## reduced-density amorphous InGaZnO₄ (ρ = 5.24 g cm⁻³), Ga atom (neighbours O at 1.80, 1.83, 1.85 and 1.86 Å; nearest metal In at 2.98 Å; 4.4 Å from the defect) at an O vacancy (charge +1; the missing O was bonded to 2 Ga and 1 Zn; nearest metals Ga at 1.8 Å, Zn at 2.1 Å, Ga at 2.7 Å, Zn at 3.1 Å and Zn at 3.6 Å)
r²SCAN results
remark: a learned potential made the glass; this form is never the stable one in HSE06
integrated s spin density within the atom's PAW sphere: 0.003 electrons
p-electron spin moment of the atom within its PAW sphere: 0.003 electrons
atomic d spin population ρd within the PAW radius: 0.001 electrons